{"compound": "Ni7B3", "space_group": "No. 186", "system": "(10-10) surface", "method": "learned potential, on a structure that it relaxed and DFT didn't", "adsorption energy of H by a learned potential, on a structure that it relaxed and DFT didn't [eV]": -0.39}
{"compound": "K2MgCl4", "space_group": "No. 139", "method": "DFT (r2SCAN)", "formation energy [eV/atom]": -2.22}
{"compound": "TiAuAl2", "space_group": "No. 123", "system": "(100) surface", "method": "r2SCAN+rVV10", "surface energy [J/m2]": 2.05}
{"compound": "BaNiTeO6", "space_group": "P312", "method": "r2SCAN+U", "formation energy [eV/atom]": -1.64}